According to HSE06 hybrid DFT, C on B's site next to C on B's site in BN (space group F-43m) (charge -1, spin 1/2, about C1 symmetry, nucleus: B with 4 N at 1.49 to 1.59 Å, 2.81 Å from the atom with the most spin) (remark: this charge is never the stable one; in a test radical the isotropic part was over 25% off the all-electron value) has a ¹¹B isotropic HFCC of -9.02 MHz and an A_dip(¹¹B) (A∥ = A_iso + 2A_dip) of 1.45 MHz.